{"compound": "near-interface Al dangling bond back-bonded to three N for Si₃N₄ on polar Al₀.₂₅Ga₀.₇₅N faces", "system": "0.7 Å into the Al0.25Ga0.75N from interface 1, the metal face, (0001), of Al0.25Ga0.75N against Si3N4, total charge 0, reaction: among the atoms of Al-H + HF, a step that breaks Al-H and N-H and forms H-H", "method": "r2SCAN+rVV10", "remark": "one path at one site in one model; a more direct path may be much lower; not checked against measurements", "energy of the transition state relative to the neutral passivated site alone and HF in the gas [eV]": -0.86}
{"compound": "single Mo adatom on the Ta(110) surface whose outermost layer is one-quarter Pb", "method": "transition-state theory on RPBE with r2SCAN+rVV10's prefactor", "remark": "not checked against measurements; the adatom is metastable, as it's lower once it enters or rearranges the surface; the added element's arrangement is assumed", "rate per path of hopping in the easiest direction (25 °C) [s⁻¹]": 3.7e-09, "rate per path of hopping in the easiest direction (100 °C) [s⁻¹]": 6.1e-05, "rate per path of hopping in the easiest direction (250 °C) [s⁻¹]": 3.9, "rate per path of hopping in the easiest direction (400 °C) [s⁻¹]": 1800}
{"compound": "wurtzite AlN with Zn on 4.17% of the cation sites and Sn on 4.17% of the cation sites", "system": "stress-free, one quasi-random Al44Zn2Sn2N48 cell", "method": "r2SCAN+rVV10", "effective coordination number of Al": 4.0, "mean bond length of Al [Å]": 1.891, "effective coordination number of Zn": 4.0, "mean bond length of Zn [Å]": 2.024, "effective coordination number of Sn": 4.0, "mean bond length of Sn [Å]": 2.038}
{"compound": "otherwise H-covered Si(110)", "system": "reaction SnH3* → SnH* + H2(g) (elimination from an adsorbed fragment; the group's H leaves with one of its own H atoms) at two bonded surface atoms (Ge-SnH3 and Ge-H), 1.25 nm² cell", "method": "transition-state theory on rev-vdW-DF2//r2SCAN+rVV10", "remark": "not checked against measurements; a higher saddle may lie on the way; the surface rearranged as it relaxed", "log10 of the rate constant of crossing the barrier in s⁻¹ (400 °C)": 4.6, "log10 of the rate constant of crossing the barrier in s⁻¹ (600 °C)": 6.5, "log10 of the rate constant of crossing the barrier in s⁻¹ (800 °C)": 7.8, "log10 of the rate constant of crossing the barrier in s⁻¹ (1000 °C)": 8.6}
{"compound": "bixbyite indium oxide", "system": "Ru_In, energetically preferred configuration in each charge state", "method": "DD-r2SCAN", "remark": "the supercell may bias an open shell's anisotropy; a doubtful electronic state; not checked against measurements", "slope of the formation energy with tensile biaxial strain in the (001) plane (charge 0) [meV/%]": 58, "slope of the formation energy with tensile strain under uniaxial stress along [110] (charge 0, minimum over orientations) [meV/%]": 15, "slope of the formation energy with tensile strain under uniaxial stress along [110] (charge 0, maximum over orientations) [meV/%]": 25}
{"compound": "amorphous InGaZnO4 with 6.9 OH per nm²", "system": "intact adsorbed SiH2Cl2, coverage 0.86 per nm²", "method": "r2SCAN on r2SCAN+rVV10 geometries", "remark": "one small patch, and a learned potential made the glass; the surface is metastable, as it has a lower form; at best metastable, as a reacted form is lower", "shift of the vacuum level by the adsorbate (relative to the adsorbate-free surface) [eV]": 0.33}
{"compound": "a-GaZnO (Ga:Zn = 5:1)", "system": "Ga atom (neighbours O at 1.79, 1.83, 1.89 and 1.89 Å; nearest metal Ga at 3.00 Å; 4.53 Å from the defect) at an O vacancy holding one H (charge 0; as H on metal; the missing O was bonded to 2 Ga and 1 Zn; nearest metals Ga at 1.8 Å, Ga at 2.0 Å, Zn at 2.4 Å, Ga at 3.1 Å and Ga at 3.1 Å)", "method": "HSE06 on r2SCAN geometries", "remark": "not checked against measurements; a learned potential made the glass; this method's Ga and In couplings were 30 to 70% too small in two measured radicals; the isotropic part lacks core polarization; this form is never the stable one in HSE06", "isotropic ⁶⁹Ga hyperfine coupling [MHz]": 52.6, "principal ⁶⁹Ga hyperfine value (smallest in size) [MHz]": 48.9, "principal ⁶⁹Ga hyperfine value (middle in size) [MHz]": 49.5, "principal ⁶⁹Ga hyperfine value (largest in size) [MHz]": 59.3}
{"compound": "CH₃C(C)CC(CH₃)CHO* on Ru(101̄1)", "method": "r2SCAN+rVV10//rev-vdW-DF2", "remark": "the same calculation in rev-vdW-DF2 missed its lab check", "formation energy (against CH4(g), H2O(g) and H2(g)) [eV]": 5.34}
{"compound": "HfN", "space_group": "Fm-3m", "system": "neutral N vacancy, removed N referred to the pure element", "method": "PBEsol on rescaled r2SCAN geometries", "remark": "not checked against measurements", "defect formation energy [eV]": 3.35}
{"compound": "amorphous Si₃N₄ with surface densities of 4.3 NH₂ and 4.3 NH per nm²", "system": "reaction NH2* + BuSH → SBu* + NH3 (BuSH = butanethiol), simulation cell cross-section 1.16 nm²", "method": "optB88-vdW//r2SCAN+rVV10", "remark": "not checked against measurements; its edge-sharing tetrahedra may be unusually reactive; one patch of a glass that a learned potential made; the slab has a lower form", "reaction energy (from the separated reactants to the adsorbed products) [eV]": -0.87, "reaction energy (from the separated reactants to the separated products) [eV]": -0.29, "reaction energy (from the separated reactants to the separated products, with the surface annealed) [eV]": -0.42, "desorption energy of the gaseous product [eV]": 0.57}
{"compound": "reaction (MeCp)* → cyclo[C(CH2)CHCHCHCH]* + H* on Ir(211)", "method": "r2SCAN+rVV10//rev-vdW-DF2", "remark": "the same calculation in rev-vdW-DF2 missed its lab check", "activation barrier from the adsorbed reactant [eV]": 0.67}
{"compound": "amorphous indium gallium zinc oxide with an atomic ratio of In:Ga:Zn = 2:1:2", "system": "O atom (of a hydroxyl; neighbours Ga at 1.91 Å (which has 4 O), Zn at 2.08 Å (5 O), In at 2.57 Å (6 O); H at 0.997 Å; 1.0 Å from the defect) at interstitial H (charge +1; as a hydroxyl; nearest metals Ga at 2.3 Å, Ga at 2.5 Å, Zn at 2.7 Å, Ga at 3.3 Å and In at 3.3 Å), smeared by 1 eV, energy axis anchored to the peak position measured for ZnO", "method": "r2SCAN with a full core hole", "remark": "not checked against measurements; a learned potential made the glass; includes a lasting rearrangement of the glass", "peak cross-section of the O K-edge absorption (1st of 2 peaks) [Mb]": 1.34, "peak cross-section of the O K-edge absorption (2nd of 2 peaks) [Mb]": 0.49}
{"compound": "the reaction Ir(CH2CHCH2)2* → Ir(CH2CHCH2)(CH2CHCH)* + H* on Al/Ir-terminated IrAl(110)", "method": "r2SCAN+rVV10//rev-vdW-DF2", "remark": "this method puts whole depositions too far uphill; a bond is so stretched that an adsorbate may be little more than its pieces", "reaction energy (each species adsorbed separately) [eV]": -1.01}
{"compound": "a 2-atom Ir cluster on bare RuAl(110)", "system": "unreacted with the surface", "method": "r2SCAN+rVV10", "remark": "this method missed its lab check; the program warned about an electronic state; the slab's magnetism may be an artefact", "energy of the heaped or upright form less the flat-lying form [eV]": 3.29}
{"compound": "diamond cubic silicon", "system": "Znᵢ, charge +1, spin 1/2, about Td symmetry, nucleus: Si with 4 Si at 2.35 to 2.36 Å, 4.72 Å from the atom with the most spin, mean of 4 alike", "method": "hybrid DFT (HSE06)", "remark": "probably depends on the cell's size; the isotropic part lacks core polarization", "isotropic ²⁹Si hyperfine coupling a [MHz]": -14.4, "axial ²⁹Si hyperfine coupling b (A∥ = a + 2b) [MHz]": -0.25}
{"compound": "dissociation of Mo(NH₂)(HF)F₂* into Mo(NH₂)F₂* and HF* on Mo/N-terminated β-Mo₂N(001)", "method": "harmonic transition-state theory on optB88-vdW//rev-vdW-DF2", "remark": "the same calculation in rev-vdW-DF2 missed its lab check on barriers", "log10 of the forward rate constant in s⁻¹ (200 °C)": 11.0, "log10 of the forward rate constant in s⁻¹ (300 °C)": 11.3, "log10 of the forward rate constant in s⁻¹ (400 °C)": 11.5, "log10 of the backward rate constant in s⁻¹ (300 °C, per site at unit coverages)": 10.1}